DFT results

When monoclinic calcium tungsten oxide Ca3WO6 (P2_1/c) is calculated with the study of doping limits (r2SCAN, against HSE06's band edges), the Fermi-level limit for hole doping, measured upward from the top of the valence band is 1.60 eV and the n-type dopability limit below the conduction-band minimum (CBM) is 0.27 eV. When AgZn2InTe4 (I-4) is calculated with the study of doping limits (r2SCAN+rVV10, against HSE06's band edges), the Fermi-level limit for hole doping, measured upward from the top of the valence band is 0.25 eV and the n-type dopability limit below the conduction-band minimum (CBM) is 0.333 eV. We ran the study of doping limits (r2SCAN+rVV10, against HSE06's band edges) on rhombohedral aluminum selenide AlSe (R-3m) and found that its Fermi-level limit for hole doping, measured upward from the top of the valence band is -0.30 eV. When stannite-type ZnCu2SiTe4 is calculated with the study of doping limits (r2SCAN+rVV10, against HSE06's band edges), the Fermi-level limit for hole doping, measured upward from the top of the valence band is -0.13 eV, the n-type dopability limit below the conduction-band minimum (CBM) is 0.70 eV and the lower of the n-type and p-type doping limits is -0.13 eV. We ran the study of doping limits (r2SCAN+rVV10, against HSE06's band edges) on orthorhombic InCdSbTe (Pmn2_1) and found that its Fermi-level limit for hole doping, measured upward from the top of the valence band is 0.01 eV and its n-type dopability limit below the conduction-band minimum (CBM) is -0.14 eV. When monoclinic In2TeSe4 (C2/m) is calculated with the study of doping limits (r2SCAN+rVV10, against HSE06's band edges), the Fermi-level limit for hole doping, measured upward from the top of the valence band is 0.03 eV. We ran the study of doping limits (r2SCAN+rVV10, against HSE06's band edges) on trigonal SnCsIO6 (P312) and found that its Fermi-level limit for hole doping, measured upward from the top of the valence band is 0.89 eV. When orthorhombic Ga3O3N (Ima2) is calculated with the study of doping limits (r2SCAN, against HSE06's band edges), the Fermi-level limit for hole doping, measured upward from the top of the valence band is 2.34 eV and the n-type dopability limit below the conduction-band minimum (CBM) is -0.13 eV. When monoclinic PbGeS2 (P2_1/c) is calculated with the study of doping limits (r2SCAN+rVV10, against HSE06's band edges), the Fermi-level limit for hole doping, measured upward from the top of the valence band is 0.35 eV and the n-type dopability limit below the conduction-band minimum (CBM) is 0.49 eV. When tetragonal ordered Hg0.5Cd0.5Te (I-42d) is calculated with the study of doping limits (r2SCAN, against HSE06's band edges), the Fermi-level limit for hole doping, measured upward from the top of the valence band is -0.25 eV and the n-type dopability limit below the conduction-band minimum (CBM) is -0.44 eV. When monoclinic sodium yttrium tungsten oxide NaYW2O8 (C2/m) is calculated with the study of doping limits (r2SCAN, against HSE06's band edges), the Fermi-level limit for hole doping, measured upward from the top of the valence band is 1.78 eV and the n-type dopability limit below the conduction-band minimum (CBM) is 0.70 eV. We ran the study of doping limits (r2SCAN+rVV10, against HSE06's band edges) on orthorhombic BaCaSn intermetallic (Pnma) and found that its Fermi-level limit for hole doping, measured upward from the top of the valence band is -0.52 eV, its n-type dopability limit below the conduction-band minimum (CBM) is -0.86 eV and its lower of the n-type and p-type doping limits is -0.86 eV.